Q: What does r2SCAN+rVV10 give for O-doped wurtzite Al<sub>0.75</sub>Sc<sub>0.25</sub>N with O on 6.25% of anion sites and charge-compensating vacancies on 2.08% of cation sites ((0001) growth plane, +3% biaxial strain, disorder represented by a single quasi-random Al<sub>35</sub>Sc<sub>12</sub>N<sub>45</sub>O<sub>3</sub> supercell)?
A: The ū (cell-averaged internal parameter) is 0.4077.

Task: estimate the r2SCAN+rVV10 result for wurtzite-type Zn<sub>0.67</sub>Mg<sub>0.33</sub>O containing La at 12.5% of cation sites and charge-balancing cation vacancies at 6.25% of cation sites (σ = 0, single SQS configuration, Zn<sub>23</sub>Mg<sub>16</sub>La<sub>6</sub>O<sub>48</sub>).
Answer: ū (cell-averaged internal parameter) 0.4105